- SnAlPd₅ in P4/mmm: r2SCAN meta-GGA resistivity × MFP, worst axis 14.8 ×10⁻¹⁶ Ω m²
- Ti7Rh4Ir2B8 in Pm: r2SCAN meta-GGA resistivity × MFP, worst axis 121 ×10⁻¹⁶ Ω m²
- InPdTb in P6̄2m: r2SCAN meta-GGA resistivity × MFP, worst axis 24.1 ×10⁻¹⁶ Ω m²
- Mg2Ir3Zn6 in C2/m: r2SCAN meta-GGA resistivity × MFP, worst axis 25.9 ×10⁻¹⁶ Ω m²
- RuCuCa₂O₆ in C2: r²SCAN+U resistivity × MFP, worst axis 701 ×10⁻¹⁶ Ω m², transport spin polarisation 100 %
- Fe₂Zr₃Hf₂ in C2/m: r2SCAN meta-GGA resistivity × MFP, worst axis 27.9 ×10⁻¹⁶ Ω m²
- GaTi₄C₂ in Cmcm: r2SCAN meta-GGA resistivity × MFP, worst axis 22.7 ×10⁻¹⁶ Ω m²
- Sc4RuPt3 in I4/mmm: r2SCAN meta-GGA resistivity × MFP, worst axis 15.4 ×10⁻¹⁶ Ω m²
- Zr₂SiAsTe₂ in P4̄m2: r²SCAN+rVV10 resistivity × MFP, worst axis 234 ×10⁻¹⁶ Ω m²
- In₃Pt₂Ti₂Y in Amm2: r2SCAN meta-GGA resistivity × MFP, worst axis 53.8 ×10⁻¹⁶ Ω m²
- Cr₁₁NiS₁₆ in C2/m: r2SCAN meta-GGA resistivity × MFP, worst axis 241 ×10⁻¹⁶ Ω m², transport spin polarisation 100 %
- In₃AgSc₁₂ in P4/mmm: r2SCAN meta-GGA resistivity × MFP, worst axis 36.7 ×10⁻¹⁶ Ω m², transport spin polarisation 28 %
- Ag₂La₁₃ in P1̄: r2SCAN meta-GGA resistivity × MFP, worst axis 39.7 ×10⁻¹⁶ Ω m²
- CuRhSc₂ in Pmma: r2SCAN meta-GGA resistivity × MFP, worst axis 18.5 ×10⁻¹⁶ Ω m²
- ReWV₆ in P4/mmm: r2SCAN meta-GGA resistivity × MFP, worst axis 8.29 ×10⁻¹⁶ Ω m²
- Ni₈YSi₃ in C2/c: r2SCAN meta-GGA resistivity × MFP, worst axis 21.6 ×10⁻¹⁶ Ω m²
- Lu₂Ba₃O₇ in I4/mmm: r2SCAN meta-GGA resistivity × MFP, worst axis 278 ×10⁻¹⁶ Ω m², transport spin polarisation -99 %
- In₃AgBa₃ in C2/m: r2SCAN meta-GGA resistivity × MFP, worst axis 42.0 ×10⁻¹⁶ Ω m²
- Zn₂HfSi in P4/mmm: r2SCAN meta-GGA resistivity × MFP, worst axis 15.5 ×10⁻¹⁶ Ω m²
- Ga₂Zn₄Sc in Cmmm: r2SCAN meta-GGA resistivity × MFP, worst axis 13.4 ×10⁻¹⁶ Ω m²
- InZnYCa in P4mm: r2SCAN meta-GGA resistivity × MFP, worst axis 24.7 ×10⁻¹⁶ Ω m², transport spin polarisation -11 %
- CoZrC in P6̄2m: r2SCAN meta-GGA resistivity × MFP, worst axis 43.2 ×10⁻¹⁶ Ω m²
- Pt₃CoGe₄ in Pm: r2SCAN meta-GGA resistivity × MFP, worst axis 29.4 ×10⁻¹⁶ Ω m²
- IrCu₂Sr₃O₉ in P3̄m1: r2SCAN meta-GGA resistivity × MFP, worst axis 970 ×10⁻¹⁶ Ω m²